Computed values

Q: What does RPBE give for Cl-segregated Ir(111)/TiN(001) coincidence interface (one solute per 1.02 nm² of interface, lattice-matched at 16:11 surface cells with a 4.3° twist, mismatch strain of 3.6% and 0.3% taken up by TiN) (remark: the same calculation in r2SCAN missed its lab check; an idealized interface, with no sites tried inside the TiN)?
A: The Rice-Wang change in the work of separation per solute atom (negative if embrittling) (solute on the TiN fracture surface) is -4.51 eV.

Q: What does LDA give for P42/nmc tetragonal ZrO₂ containing 18.8% titanium on the metal sites (fully relaxed, single Zr₂₆Ti₆O₆₄ SQS) (remark: the same calculation in r2SCAN+rVV10 missed its lab check; the tetragonal cell is distorted, and is tetragonal only on average)?
A: The energy relative to the polar Pca21 phase is 0.4 meV per formula unit.

Q: What does B3LYP-D4/C-PCM give for the third transition state in the aqueous cleavage of the Si-O bond of Si(OH)2F-OH by HF (3 further explicit waters, etchant at 1 mol/L, associative path; at this point: Si-O breaks)?
A: The Si-O distance (bond to the leaving group) is 2.341 Å and the magnitude of the imaginary frequency is 31 cm-1.

Q: What does HSE06 on r²SCAN geometries give for a Ga atom (bonded to 4 O; to 5 O without the defect; 3.67 Å from the defect) at an O vacancy (charge 0; the missing O was bonded to 1 In, 1 Ga and 1 Zn; nearest metals Zn at 1.5 Å, Ga at 1.6 Å, In at 2.5 Å, Ga at 3.1 Å and Ga at 3.1 Å) in amorphous phase of In-Ga-Zn-O with 1:3:2 cation stoichiometry (remark: such values missed their lab check; a learned potential made the glass)?
A: The quadrupole coupling C_Q of ⁷¹Ga is -27.2 MHz.

Q: What does ωB97M-V//ωB97X-D3(BJ) give for the reaction SiCl₃I(g) + e⁻ → SiCl₂I⁺(g) + Cl(g) + 2e⁻ (remark: not checked against measurements)?
A: The thermochemical threshold energy at 0 K is 12.14 eV.

Q: What does harmonic transition-state theory on rev-vdW-DF2 give for the reaction Mo((CH3)3CN)2Cl2* → Mo(CH3C(CH2)(CH3)N)((CH3)3CN)Cl2* + H* on Mo(110) (remark: this method missed its lab check on barriers; it probably has a faster way to split)?
A: The log10 of the forward rate constant in s⁻¹ (200 °C) is 7.0, the log10 of the forward rate constant in s⁻¹ (300 °C) is 8.0, the log10 of the forward rate constant in s⁻¹ (400 °C) is 8.8, the log10 of the backward rate constant in s⁻¹ (300 °C, per site at unit coverages) is 1.1 and the log10 of the reaction probability per collision from the gas (300 °C) is 0.0.

Q: What does PBEsol (partly with r²SCAN force constants) + T-matrix and Boltzmann transport give for a vacancy on O's site in monoclinic HfO2 (P21/c) (threefold O site, charge +2, no free-carrier scattering, 1e20 defects/cm³, axes a < b < c) (remark: the same calculation in r2SCAN missed its lab check on dopants that give free carriers; the defect's scattering is probably a little low; the host's anharmonic force constants fit less well than usual; a lower structure may have been missed; this charge state may not be the stable one)?
A: The lattice thermal conductivity at 300 K (along a) is 10.8 W/(m K), the lattice thermal conductivity at 300 K (along b) is 12.2 W/(m K) and the lattice thermal conductivity at 300 K (perpendicular to a and b) is 9.42 W/(m K).

Q: What does r²SCAN on r²SCAN+rVV10 geometries give for an N atom (in C6H14NSi; bonded to 2 C and Si; accepting an H bond from O) of the adsorbed product of the step O-H* + SiMe3(NC4H8) → O-SiMe2(NC4H8)* + CH4 on amorphous SiO₂ with 4.1 OH groups/nm² (surface coverage 0.69 nm⁻²) (remark: one small patch, and a learned potential made the glass; the surface is metastable, as it has a lower form; the product may have lower forms)?
A: The Bader charge of N (ground state) is -1.46 e, the Bader charge of N (with the core hole, counting its charge) is -1.30 e and the adsorbate's gain of Bader electrons with the core hole (which overstates the charge transfer) is 0.14.